Task: estimate the HSE06-D3//r2SCAN+rVV10 result for benzotriazole adsorbed on amorphous Al2O3 with 7.2 OH per nm² (coverage 0.90 per nm², intact) (remark: not checked against measurements; one small patch, and a learned potential made the glass; the surface is metastable, as it has a lower form).
Answer: E_ads (negative for stable adsorption) -1.48 eV

Task: estimate the PBE0-D3(BJ) on r2SCAN+rVV10 geometries result for the reaction Si-Si + H2O → Si-OH + H-Si of one molecule with one Si-Si bond in a-SiO_x with x = 1.75 (simulation cell: Si₄₀O₇₀) (at the bond with the lowest transition state found) (remark: barely checked against measurements; the glass is a bond-switching model; probably about 0.2 eV too low, to judge by coupled cluster on molecules).
Answer: activation energy relative to the molecule's lowest-energy state next to the bond 2.16 eV

Q: What does PBEsol give for m-HfO₂ (space group P21/c) with substitutional Sc at 12.5% of cation sites and F at 6.25% of anion sites (stress-free, one quasi-random Hf28Sc4O60F4 cell) (remark: not checked against measurements)?
A: The ⟨ε∞⟩ is 4.80.

Q: What does ωB97M-V/SMD//B3LYP-D4 give for the aqueous cleavage of the Si-Ge bond of Si(GeH3)(OH)2-GeH3 (a cluster model of SiGe) by HF2⁻ (3 further explicit waters, etchant at 1 mol/L, associative path) (remark: this method missed its lab check; ωB97M-V's barriers for Ge and SiGe are far above those from measured etch rates)?
A: The gas-phase electronic energy component of the Gibbs free energy of activation at 25 °C is -95.0 kJ/mol, the implicit solvation term in ΔG‡ (25 °C) is 77.3 kJ/mol, the ZPE correction to the activation free energy at 25 °C is 11.4 kJ/mol, the thermal correction to ΔH‡ at 25 °C (ZPE not included) is -2.1 kJ/mol and the entropy correction (-TΔS) to the Gibbs activation energy at 25 °C is 59.3 kJ/mol.

Task: estimate the DD-r2SCAN result for an Au_Al center in wurtzite AlN (in its lowest form at each charge) (remark: not checked against measurements).
Answer: relaxation volume of the defect with charge -1, electron chemical potential at the VBM 10.2 Å3, relaxation volume ΔV_rel of the -1 charge state, Fermi energy at the conduction band edge 3.2 Å3, strain derivative of the defect formation energy, dE_f/dε, for biaxial tension in the (001) plane, q = -1, EF at the VBM -346 meV/% and strain derivative of the defect formation energy under uniaxial tension along [100], charge state -1, Fermi level at the VBM -123 meV/%

Q: What does r2SCAN+rVV10 give for one NO molecule in a-SiO₂ (at one cell's lowest site, centred 2.96 Å from the nearest atom of the undisturbed glass, closest contact N to O 2.77 Å) (remark: not checked against measurements; a learned potential made the glass; the search can miss sites where the gas takes an electron or reacts)?
A: The energy of solution from the gas phase (negative if energetically favourable) is -0.35 eV and the ZPE term in the dissolution energy is 0.03 eV.

Task: estimate the r2SCAN result for a Li_Si center in WSi₂ (tungsten silicide) (I4/mmm).
Answer: Bader charge on Li 0.82 e, local magnetic moment on Li 0.0 μ_B, defect relaxation volume 0.3 Å3, nearest Li–Si separation 2.47 Å and nearest Li–W separation 2.67 Å

Task: estimate the transition-state theory on rev-vdW-DF2//r2SCAN+rVV10 result for the reaction Hf(NMe2)4 → Hf(NMe2)3* + NMe2* (Hf(NMe2)4 = tetrakis(dimethylamido)hafnium) at a full inhibitor layer of diethyl sulfide (bound by Et2S → C2H5S* + C2H5*; 2.5 per nm²), less one molecule per cell, on clean ruthenium (0001) surface (1.57 nm² cell, gas at 10 Pa) (remark: not checked against measurements; the inhibitors move aside, over an unknown barrier; the product can fall back, so it assumes a further step that takes 1 s; the top may be a constrained point on the way into the layer; with estimated vibrations).
Answer: log10(r_net / s⁻¹) per site at 150 °C, competing reactions neglected -10.9, log10(r_net / s⁻¹) per site at 250 °C, competing reactions neglected -12.7 and log10(r_net / s⁻¹) per site at 350 °C, competing reactions neglected -13.8